Simulation summary

## AsBrF3K in P-1
r²SCAN results
K 3p PDOS per atom integrated over occupied states: 6.0
occupied K 3p band center relative to the valence band maximum: -11.80 eV
As 4s PDOS per atom integrated over occupied states: 1.6
occupied As 4s band center relative to the valence band maximum: -7.79 eV
As 4p PDOS per atom integrated over occupied states: 1.4
occupied As 4p band center relative to the valence band maximum: -4.92 eV

## cesium protactinium uranium selenide Cs3PaU2Se6 in C2/m
r2SCAN+rVV10 results
U 5f PDOS per atom integrated over occupied states: 3.1
occupied U 5f band center relative to the Fermi level: -0.95 eV
Se 4p PDOS per atom integrated over occupied states: 4.7
occupied Se 4p band center relative to the Fermi level: -3.80 eV

## C7H5ClN4 in P-1
r2SCAN+rVV10 results
C 2p PDOS per atom integrated over occupied states: 2.7
occupied C 2p band center relative to the valence band maximum: -5.03 eV
H 1s PDOS per atom integrated over occupied states: 0.7
occupied H 1s band center relative to the valence band maximum: -6.26 eV
N 2p PDOS per atom integrated over occupied states: 3.3
occupied N 2p band center relative to the valence band maximum: -4.21 eV

## PSi2Zr6 in P-62m
r²SCAN results
Zr 4d PDOS per atom integrated over occupied states: 3.1
occupied Zr 4d band center relative to the Fermi level: -1.80 eV
Si 3p PDOS per atom integrated over occupied states: 3.1
occupied Si 3p band center relative to the Fermi level: -2.66 eV
P 3p PDOS per atom integrated over occupied states: 3.7
occupied P 3p band center relative to the Fermi level: -4.30 eV

## Y-Sc-Cu-Al compound YScCuAl in F-43m
r²SCAN results
Al 3p PDOS per atom integrated over occupied states: 2.7
occupied Al 3p band center relative to the Fermi level: -1.86 eV

## potassium calcium lead fluoride K2CaPbF6 in P2_1/c
r²SCAN results
K 3p PDOS per atom integrated over occupied states: 6.0
occupied K 3p band center relative to the valence band maximum: -11.18 eV
Pb 6s PDOS per atom integrated over occupied states: 1.9
occupied Pb 6s band center relative to the valence band maximum: -4.40 eV
Pb 6p PDOS per atom integrated over occupied states: 0.7
occupied Pb 6p band center relative to the valence band maximum: -3.21 eV

## C8H8Br2 in P21/c
r2SCAN+rVV10 results
C 2p PDOS per atom integrated over occupied states: 3.1
H 1s PDOS per atom integrated over occupied states: 0.7
occupied H 1s band center relative to the valence band maximum: -5.07 eV
Br 4p PDOS per atom integrated over occupied states: 5.1
occupied Br 4p band center relative to the valence band maximum: -2.25 eV

## Br2FMnRb in P4/mmm
r2SCAN+U+rVV10 results
Rb 4p PDOS per atom integrated over occupied states: 6.0
occupied Rb 4p band center relative to the valence band maximum: -9.10 eV
Mn 3d PDOS per atom integrated over occupied states: 5.2
occupied Mn 3d band center relative to the valence band maximum: -2.28 eV
Br 4p PDOS per atom integrated over occupied states: 5.7
occupied Br 4p band center relative to the valence band maximum: -1.36 eV

## berndtite (S2Sn) in P-3m1
r2SCAN+rVV10 results
Sn 5s PDOS per atom integrated over occupied states: 1.2
occupied Sn 5s band center relative to the valence band maximum: -7.51 eV
Sn 5p PDOS per atom integrated over occupied states: 2.0
S 3p PDOS per atom integrated over occupied states: 4.5
occupied S 3p band center relative to the valence band maximum: -1.91 eV

## Ti-Fe-Rh compound Ti6Fe5Rh in Cmmm
r²SCAN results
Ti 3d PDOS per atom integrated over occupied states: 2.9
occupied Ti 3d band center relative to the Fermi level: -2.24 eV
Fe 3d PDOS per atom integrated over occupied states: 6.9
occupied Fe 3d band center relative to the Fermi level: -1.92 eV
Rh 4d PDOS per atom integrated over occupied states: 8.3
occupied Rh 4d band center relative to the Fermi level: -3.70 eV

## C16H14Cl2O3 in P21
r2SCAN+rVV10 results
Cl 3p PDOS per atom integrated over occupied states: 5.1
occupied Cl 3p band center relative to the valence band maximum: -3.50 eV

## rubidium uranium tin sulfide Rb2U3SnS8 in R3m
r2SCAN+rVV10 results
Rb 4p PDOS per atom integrated over occupied states: 6.0
occupied Rb 4p band center relative to the valence band maximum: -11.26 eV
U 6d PDOS per atom integrated over occupied states: 2.3
U 5f PDOS per atom integrated over occupied states: 2.9
occupied U 5f band center relative to the valence band maximum: -0.97 eV
Sn 5s PDOS per atom integrated over occupied states: 1.8

## Y-Rh-In compound Y5RhIn2 in Pbam
r²SCAN results
In 5p PDOS per atom integrated over occupied states: 2.6
occupied In 5p band center relative to the Fermi level: -1.52 eV

## copper zinc sulfide CuZnS2 in R3m
r²SCAN results
Cu 3d PDOS per atom integrated over occupied states: 9.5
occupied Cu 3d band center relative to the Fermi level: -2.40 eV
Zn 3d PDOS per atom integrated over occupied states: 10
occupied Zn 3d band center relative to the Fermi level: -6.44 eV
S 3p PDOS per atom integrated over occupied states: 5.0
occupied S 3p band center relative to the Fermi level: -3.08 eV

## ordered NpOBr0.5Cl0.5 in P4mm
r2SCAN+U results
Np 6d PDOS per atom integrated over occupied states: 1.2
occupied Np 6d band center relative to the valence band maximum: -4.95 eV
Np 5f PDOS per atom integrated over occupied states: 4.2
occupied Np 5f band center relative to the valence band maximum: -0.64 eV
O 2p PDOS per atom integrated over occupied states: 4.7
occupied O 2p band center relative to the valence band maximum: -4.40 eV

## CGe2Mo2Sc2 in C2/m
r²SCAN results
Sc 3d PDOS per atom integrated over occupied states: 1.8
occupied Sc 3d band center relative to the Fermi level: -2.32 eV
Mo 4d PDOS per atom integrated over occupied states: 5.3
occupied Mo 4d band center relative to the Fermi level: -2.88 eV
Ge 4s PDOS per atom integrated over occupied states: 1.3
occupied Ge 4s band center relative to the Fermi level: -9.38 eV

## Ni-Zn-Ga compound Ni6Zn5Ga in P2/m
r²SCAN results
Ni 3d PDOS per atom integrated over occupied states: 9.0
occupied Ni 3d band center relative to the Fermi level: -1.90 eV
Zn 3d PDOS per atom integrated over occupied states: 10
occupied Zn 3d band center relative to the Fermi level: -7.53 eV
Ga 4s PDOS per atom integrated over occupied states: 1.4
occupied Ga 4s band center relative to the Fermi level: -7.73 eV

## GeSb3Se2Y6 in C2/m
r2SCAN+rVV10 results
Sb 5s PDOS per atom integrated over occupied states: 1.5
occupied Sb 5s band center relative to the Fermi level: -9.59 eV
Sb 5p PDOS per atom integrated over occupied states: 3.9
occupied Sb 5p band center relative to the Fermi level: -2.65 eV
Se 4p PDOS per atom integrated over occupied states: 4.7
occupied Se 4p band center relative to the Fermi level: -4.64 eV

## Cs3Pa2UAs6 in C2/m
r2SCAN+rVV10 results
U 5f PDOS per atom integrated over occupied states: 2.8
occupied U 5f band center relative to the valence band maximum: -0.46 eV
As 4s PDOS per atom integrated over occupied states: 1.5
occupied As 4s band center relative to the valence band maximum: -9.30 eV
As 4p PDOS per atom integrated over occupied states: 3.7
occupied As 4p band center relative to the valence band maximum: -1.29 eV

## Y-Sc-Ni-Cu compound YScNiCu in Amm2
r²SCAN results
Cu 3d PDOS per atom integrated over occupied states: 9.7
occupied Cu 3d band center relative to the Fermi level: -3.61 eV

## barium nickel copper silicide Ba2Ni4CuSi4 in C2/m
r²SCAN results
Si 3p PDOS per atom integrated over occupied states: 3.3
occupied Si 3p band center relative to the Fermi level: -3.20 eV

## Au8In2Sb in C2/m
r²SCAN results
Au 5d PDOS per atom integrated over occupied states: 9.7
occupied Au 5d band center relative to the Fermi level: -4.45 eV
In 5s PDOS per atom integrated over occupied states: 1.4
occupied In 5s band center relative to the Fermi level: -5.87 eV
In 5p PDOS per atom integrated over occupied states: 2.3
occupied In 5p band center relative to the Fermi level: -3.84 eV

## O3SeSr in P2_1/c
r²SCAN results
Se 4p PDOS per atom integrated over occupied states: 2.1
occupied Se 4p band center relative to the valence band maximum: -4.61 eV
O 2p PDOS per atom integrated over occupied states: 5.0
occupied O 2p band center relative to the valence band maximum: -2.29 eV

## LaYIn6 in P4/mmm
r²SCAN results
In 5s PDOS per atom integrated over occupied states: 1.1
occupied In 5s band center relative to the Fermi level: -5.28 eV
In 5p PDOS per atom integrated over occupied states: 1.9
occupied In 5p band center relative to the Fermi level: -2.79 eV